{"compound": "cubic scandium oxide", "space_group": "Ia-3", "system": "P substituting for Sc, 8a site, CN = 6 (O), d_avg = 2.12 Å", "method": "r²SCAN with HSE06 band edges", "remark": "the host's gap may be too narrow", "transition level (+2/0) above E_v [eV]": 3.52, "transition level (+2/0) below E_c [eV]": 2.17}
{"compound": "2H-molybdenum disulfide", "system": "Re substituting for Mo", "method": "r²SCAN+rVV10 with HSE06 band edges", "remark": "spin-orbit coupling matters here, and is left out; less sure for a partly filled d or f shell; a charge may not be stable", "acceptor ionization energy (0/-1) [eV]": 1.46, "acceptor level (0/-1) below E_c [eV]": 0.01}
{"compound": "O2 on N's site in free-standing monolayer h-BN", "method": "dielectric-dependent range-separated hybrid r²SCAN", "remark": "such values missed their lab check", "donor level (+1/0) above E_v [eV]": 1.43, "(+1/0) charge transition level relative to the vacuum level [eV]": -6.42, "acceptor ionization energy (0/-1) [eV]": 3.66, "(0/-1) charge transition level relative to the vacuum level [eV]": -4.19}
{"compound": "vacancy of Sn in unsupported monolayer SnS in the puckered phase", "method": "r²SCAN+rVV10", "remark": "such values missed their lab check", "transition level (0/-2) above E_v [eV]": 0.83, "transition level (0/-2) below E_c [eV]": 1.04, "(0/-2) charge transition level relative to the vacuum level [eV]": -4.12}
{"compound": "aluminum nitride", "system": "Ni substituting for Al", "method": "DD-RSH-CAM", "remark": "less sure for a partly filled d or f shell; this method missed its lab check", "donor level (+1/0) above E_v [eV]": 0.47, "donor ionization energy (+1/0) [eV]": 5.92, "acceptor ionization energy (0/-1) [eV]": 2.35, "acceptor level (0/-1) below E_c [eV]": 4.05}
{"compound": "silicon", "system": "substitutional Te atom", "lab value": "Si (Fd-3m): defect level below the conduction band = 0.19 eV (for Te, deep donor, Te-implanted, pulsed ruby laser annealed, temperature-dependent Hall), defect level below the conduction band = 202 meV (for Te, donor, thermal ionisation energy)", "method": "HSE06", "remark": "a less sure level; may be too deep", "donor level (+1/0) above E_v [eV]": 0.95, "donor ionization energy (+1/0) [eV]": 0.19}
{"compound": "substitutional Bi on the In site in freestanding InSe monolayer", "method": "r²SCAN+rVV10 with spin–orbit coupling", "remark": "such values missed their lab check", "double donor level (+2/+1) above E_v [eV]": -0.23, "double donor level (+2/+1) below E_c [eV]": 2.28, "(+2/+1) charge transition level relative to the vacuum level [eV]": -6.47, "donor level (+1/0) above E_v [eV]": 0.37, "donor ionization energy (+1/0) [eV]": 1.68, "(+1/0) charge transition level relative to the vacuum level [eV]": -5.88}
{"compound": "HZO", "space_group": "Pc", "system": "Cr substituting for Hf, ordered alloy, ground-state structure in each charge state", "method": "HSE06", "remark": "not checked against measurements", "acceptor ionization energy (0/-1) [eV]": 1.66, "shift per unit pressure of the (0/-1) defect level measured from the valence band edge, E_T − E_V [meV/GPa]": 11, "∂(E_CBM − ε(0/-1))/∂P [meV/GPa]": 0}
{"compound": "zinc orthostannate", "space_group": "P4_122", "system": "Gd substituting for Zn, 4c site, 4-fold coordinated by oxygen, average site–O distance 1.99 Å", "method": "r²SCAN with HSE06 band edges + a hydrogenic model with r²SCAN's band mass", "remark": "the host's gap may be too narrow; this method missed its lab check; 4f levels left out", "donor level (+1/0) above E_v [eV]": 3.24, "donor ionization energy (+1/0) [eV]": 0.03}
{"compound": "magnesium aluminate spinel", "system": "Na substituting for Al", "method": "DD-RSH-CAM", "remark": "the host's gap may be too wide", "transition level (+2/0) above E_v [eV]": 1.77, "transition level (+2/0) below E_c [eV]": 7.46}
{"compound": "β-silicon nitride", "space_group": "P6_3/m", "system": "Rh substituting for Si, total magnetic moment 0 μB for q = +1 and 1 μB for q = 0", "method": "r2SCAN", "remark": "this method missed its lab check", "donor level (+1/0) above E_v [eV]": 0.72, "donor ionization energy (+1/0) [eV]": 4.27}
{"compound": "zircon-type hafnium silicate", "system": "C in an interstitial position", "method": "G₀W₀@r²SCAN + r²SCAN relaxation energies", "remark": "a lower state may be missing; the host's gap may be too narrow; not converged with the cell's size; not checked against measurements", "transition level (+2/0) above E_v [eV]": 3.87, "acceptor ionization energy (0/-1) [eV]": 4.59, "double acceptor level (-1/-2) above E_v [eV]": 5.12}
{"compound": "LiNbO3-type lithium tantalate", "system": "Cl in an interstitial position", "method": "G₀W₀@r²SCAN + r²SCAN relaxation energies", "remark": "a lower state may be missing; an unsure finite-size correction; the host's gap is unsure; the guest may have taken a host atom's site; not converged with the cell's size; not checked against measurements", "transition level (+5/+3) above E_v [eV]": 0.83}
{"compound": "zeta-niobium pentoxide", "system": "Ru in an interstitial position", "method": "HSE06", "remark": "a lower state may be missing; less sure for a partly filled d or f shell; the host's gap is unsure; this method missed its lab check", "transition level (+5/+4) above E_v [eV]": 1.50, "transition level (+5/+4) below E_c [eV]": 2.67, "transition level (+4/+3) above E_v [eV]": 1.92, "transition level (+4/+3) below E_c [eV]": 2.25, "triple donor level (+3/+2) above E_v [eV]": 2.26, "triple donor level (+3/+2) below E_c [eV]": 1.91}
{"compound": "α-quartz germanium dioxide", "system": "F substituting for O, most stable configuration of each charge state", "method": "DD-r²SCAN", "remark": "not checked against measurements", "transition level (+1/-1) above E_v [eV]": 5.57, "shift per unit pressure of the (+1/-1) defect level measured from the valence band edge, E_T − E_V [meV/GPa]": 5, "∂(E_CBM − ε(+1/-1))/∂P [meV/GPa]": 43}
{"compound": "t-zirconia", "system": "Ag in an interstitial position", "method": "r²SCAN with HSE06 band edges", "remark": "a lower state may be missing; less sure for a partly filled d or f shell; a charge may not be stable; the host's gap may be too narrow", "triple donor level (+3/+2) above E_v [eV]": 1.50, "triple donor level (+3/+2) below E_c [eV]": 4.20, "double donor level (+2/+1) above E_v [eV]": 1.52, "double donor level (+2/+1) below E_c [eV]": 4.19}
{"compound": "CuAu-ordered AlAs2Ga", "system": "Bi substituting for Al, ordered alloy", "method": "DD-RSH-CAM", "remark": "spin-orbit coupling matters here, and is left out", "double donor level (+2/+1) above E_v [eV]": 0.55, "double donor level (+2/+1) below E_c [eV]": 1.49, "donor level (+1/0) above E_v [eV]": 1.05, "donor ionization energy (+1/0) [eV]": 0.99}
{"compound": "3C-silicon carbide", "system": "vanadium substituting for C", "method": "r²SCAN with HSE06 band edges", "remark": "less sure for a partly filled d or f shell; an unsure finite-size correction; this method missed its lab check", "triple donor level (+3/+2) above E_v [eV]": 0.84, "triple donor level (+3/+2) below E_c [eV]": 1.38}
{"compound": "alpha-Ga2O3", "space_group": "R-3c", "system": "Cu on Ga's site", "method": "G₀W₀@r²SCAN + r²SCAN relaxation energies", "remark": "less sure for a partly filled d or f shell; a charge may not be stable; the host's gap may be too narrow; a doubtful quasiparticle; not converged with the cell's size; not checked against measurements", "double acceptor level (-1/-2) above E_v [eV]": 5.32}
{"compound": "a vacancy of S beside a vacancy of S in the same plane in free-standing monolayer 2H-WS2", "method": "r²SCAN+rVV10 with spin–orbit coupling", "remark": "such values missed their lab check", "acceptor ionization energy (0/-1) [eV]": 1.43, "acceptor level (0/-1) below E_c [eV]": 0.28, "(0/-1) charge transition level relative to the vacuum level [eV]": -4.29}
{"compound": "monoclinic hafnium oxide", "system": "Fe substituting for Hf, total magnetic moment 6 μB for q = +2 and 5 μB for q = +1", "method": "DD-r²SCAN", "remark": "the same atoms are lower as another defect; the spin is unsure; the host itself traps this carrier about as well", "double donor level (+2/+1) above E_v [eV]": 0.76, "double donor level (+2/+1) below E_c [eV]": 5.82}
{"compound": "single-atom Se adsorbate on free-standing puckered GeSe monolayer", "method": "dielectric-dependent range-separated hybrid r²SCAN", "remark": "one charge is never the lowest in HSE06 (negative U); a charge is only barely stable; such values missed their lab check", "acceptor ionization energy (0/-1) [eV]": 1.97, "acceptor level (0/-1) below E_c [eV]": 0.68, "(0/-1) charge transition level relative to the vacuum level [eV]": -3.54}
{"compound": "gallium phosphide", "system": "H substituting for P", "method": "HSE06", "transition level (+2/0) above E_v [eV]": 0.79, "transition level (+2/0) below E_c [eV]": 1.47}
{"compound": "gallium arsenide", "system": "Ga vacancy complexed with antisite As on the Ga sublattice, most stable configuration of each charge state", "method": "HSE06", "acceptor ionization energy (0/-1) [eV]": 0.31, "shift per unit pressure of the (0/-1) defect level measured from the valence band edge, E_T − E_V [meV/GPa]": -13, "∂(E_CBM − ε(0/-1))/∂P [meV/GPa]": 130}
{"compound": "α-aluminum fluoride", "space_group": "R-3c", "system": "Cl in an interstitial position", "method": "HSE06", "remark": "a lower state may be missing; the host's gap may be too narrow; the guest may have taken a host atom's site; this method missed its lab check", "acceptor ionization energy (0/-1) [eV]": 5.26, "acceptor level (0/-1) below E_c [eV]": 5.28}
{"compound": "interstitial O in amorphous Ga-Zn oxide (Ga:Zn = 1:2)", "system": "at a site where it rests at charge 0 as a peroxide ion, with O bonded to Zn at 1.92 Å, Zn at 2.08 Å, and O bonded to Ga at 1.88 Å, Zn at 2.03 Å", "method": "r2SCAN", "remark": "a learned potential made the glass; not checked against measurements, and a related check on crystals missed; one site in one model; includes a lasting rearrangement of the glass", "transition level (0/-2) above E_v [eV]": 0.17}
{"compound": "C-type yttrium oxide", "system": "Ru in an interstitial position", "method": "DD-RSH-CAM", "remark": "a lower state may be missing; less sure for a partly filled d or f shell; an unsure finite-size correction; a charge may not be stable; the carriers may be the host's own; the host's gap may be too wide; this method missed its lab check", "transition level (+6/+5) above E_v [eV]": 0.75, "transition level (+6/+5) below E_c [eV]": 6.33}
{"compound": "O adatom on freestanding monolayer 1T-SnS2", "method": "r²SCAN+rVV10 with spin–orbit coupling", "remark": "the same atoms are lower as another defect; one charge is never the lowest in HSE06 (negative U); such values missed their lab check", "double donor level (+2/+1) above E_v [eV]": -0.06, "double donor level (+2/+1) below E_c [eV]": 2.02, "(+2/+1) charge transition level relative to the vacuum level [eV]": -7.17, "donor level (+1/0) above E_v [eV]": 0.02, "donor ionization energy (+1/0) [eV]": 1.94, "(+1/0) charge transition level relative to the vacuum level [eV]": -7.09}
{"compound": "a vacancy of S beside a vacancy of S in the same plane in free-standing monolayer 1T-ZrS2", "method": "dielectric-dependent range-separated hybrid r²SCAN", "remark": "a shallow level, mostly set by the cell's size; depends on the cell's size; such values missed their lab check", "donor level (+1/0) above E_v [eV]": 2.20, "donor ionization energy (+1/0) [eV]": 0.66, "(+1/0) charge transition level relative to the vacuum level [eV]": -5.31}
{"compound": "InGaZnO4", "space_group": "P2/m", "system": "Ag on Ga's site, with its cations ordered, net spin 1 μB at charge +1 and 0 μB at charge 0", "method": "r2SCAN", "remark": "one charge would lose its carrier to a band; depends on the cell's size; this method missed its lab check", "donor level (+1/0) above E_v [eV]": -0.12, "donor ionization energy (+1/0) [eV]": 1.91}
{"compound": "alpha-quartz silica", "system": "Si self-interstitial, spin magnetic moments of 0 and 1 μB in charge states +2 and +1, respectively, metastable in charge state +2", "method": "r2SCAN", "remark": "this method missed its lab check", "double donor level (+2/+1) above E_v [eV]": 2.75, "double donor level (+2/+1) below E_c [eV]": 3.86}
{"compound": "α-alumina", "space_group": "R-3c", "system": "Ga substituting for Al, total magnetic moment 1 μB for q = +1 and 0 μB for q = 0", "method": "HSE06", "donor level (+1/0) above E_v [eV]": 0.18, "donor ionization energy (+1/0) [eV]": 7.94}